DFT results

Compound; Symmetry; Case; Theory; Surface energy per unit area [J m⁻²]
CsEuS₂(112̄0) surface; R3̄m; 8.3 Å thick; MACE-MPA-0 (machine-learned potential); 0.50
CdAl₄Sb₄S(112̄0) surface; R3m; 6.5 Å thick; SevenNet-0 (machine-learned potential); 0.39